| formula | space group | theory | net magnetic moment [μB/atom] |
|---|---|---|---|
| TiTaWGeC$_{2}$ | P6$_{3}$mc | r²SCAN | 0.00 |